Simulation summary

PET-MAD-S 1.6 (machine-learned potential) gives rhombohedral ordered AlP$_{0.75}$As$_{0.25}$ (space group R3m) a bulk modulus of 77 GPa.
DFT-r2SCAN gives the (010) orthorhombic TiHfC surface (space group Cmmm) (15.3 Å film) a work function of 3.57 eV.
AM05 gives the (100) orthorhombic WTa surface (space group Cmmm) (4.8 Å film) (remark: doubtful: it includes the strain energy of another functional's geometry) a surface energy of 3.72 J/m².
DFT-r2SCAN gives the (010) surface of NaNO2 (space group Imm2) (5.5 Å film) (remark: doubtful: it includes the strain energy of another functional's geometry) a surface energy of 0.37 J/m².
PET-OMAD-S (machine-learned potential) gives Ti6C5N (space group C2/m) a lowest optical phonon at the zone centre (negative if imaginary) of 239.2 cm⁻¹.
DFT (LDA) predicts that a thin (10$\bar{1}$0)-oriented layer of NbN (about 8 Å thick) has a density of states within about 0.2 eV of the Fermi level of 0.484 states/eV per atom.
DFT-r2SCAN predicts that orthorhombic AuCsICl$_2$ (space group Fmmm) (remark: doubtful: it includes the strain energy of another functional's geometry) has an energy of formation of -1.16 eV per atom.
DFT-r2SCAN gives tetragonal ordered Ga$_{0.5}$Al$_{0.5}$P (space group P$\bar{4}$m2) a volume of 20.4 Å³ per atom.